| Compound | Space group | Case | Method | Remark | Result |
|---|---|---|---|---|---|
| VC (vanadium carbide) | Fm-3m | under uniaxial tension along [111], all other stress components relaxed | r²SCAN | run without spin, though a magnetic state lies lower at the highest stress; past the first instability in r2SCAN | stored elastic energy at 10% elongation 130.5 meV per atom; stored elastic energy at 12.5% elongation 197.8 meV per atom; stored elastic energy at 15% elongation 275.8 meV per atom; stored elastic energy at 17.5% elongation 362.8 meV per atom; stored elastic energy at 20% elongation 456.0 meV per atom; stored elastic energy at 22.5% elongation 553.1 meV per atom |
| TaC (tantalum carbide) | Fm-3m | under uniaxial tension along [100], all other stress components relaxed | r²SCAN | past the first instability in r2SCAN | stored elastic energy at 5% elongation 51.6 meV per atom |
| Mo (molybdenum) | Im-3m | ordered substitutional alloy with Ta occupying 1/16 of the Mo sites, charge-neutral Mo15Ta cell with Pm-3m symmetry, uniaxial tensile loading along [100], all other stress components relaxed to zero | r²SCAN | - | stored elastic energy at 13.4% elongation 255.7 meV per atom; stored elastic energy at 15% elongation 299.6 meV per atom; stored elastic energy at 17.5% elongation 367.5 meV per atom |
| Ru (ruthenium) | P63/mmc | ordered substitutional alloy with Ni occupying 1/16 of the Ru sites, cell formula Ru15Ni, SG P-6m2, charge 0, tensile axis [0001], other σij = 0 | r²SCAN | run without spin, though a magnetic state lies lower at the highest stress | stored elastic energy at 1% elongation 2.2 meV per atom; stored elastic energy at 2.5% elongation 13.6 meV per atom; stored elastic energy at 5% elongation 51.9 meV per atom; stored elastic energy at 7.5% elongation 110.6 meV per atom; stored elastic energy at 8.8% elongation 145.7 meV per atom; stored elastic energy at 10% elongation 182.8 meV per atom |